When PtS (P42/mmc) (+1.5% biaxial strain in the (100) plane, other dimensions held) is calculated with GW (G₀W₀@PBE), the computed minimum vertical band gap is 1.097 eV. Experimentally, unstrained PtS (P42/mmc) has a band gap of 0.64 eV (thermal gap).